Simulation summary

DFT-r2SCAN gives an O atom (bonded to 3 In and 1 Zn; 2.91 Å from the defect) at interstitial H (charge -1; as a hydroxyl; nearest metals In at 2.5 Å, In at 2.5 Å, In at 2.6 Å, Zn at 2.9 Å and Ga at 3.1 Å) in amorphous InGaZnO4 (remark: such values missed their lab check; a learned potential made the glass; metals trap two of the electrons, and in HSE06 such forms are almost never as stable as charge +1; includes a lasting rearrangement of the glass) a quadrupole coupling C_Q of ¹⁷O of 2.36 MHz and a field-gradient asymmetry η of 0.22.